DFT results

Task: estimate the r2SCAN+rVV10 result for InSbS2 in R-3m.
Answer: wavelength (dip in reflectance) 740 nm and reflectance (dip in reflectance) 30 %

Q: What does DFT (r2SCAN) give for As2LaSc in R-3m, #166?
A: The wavelength (dip in reflectance) is 440 nm and the reflectance (dip in reflectance) is 37 %.

Q: What does DFT (r2SCAN) give for La2Pd4AlSn in P-3m1?
A: The wavelength (dip in reflectance) is 520 nm and the reflectance (dip in reflectance) is 33 %.

Q: What does DFT (r2SCAN) give for Mg3In4Ga in C2/m?
A: The wavelength (dip in reflectance) is 750 nm and the reflectance (dip in reflectance) is 78 %.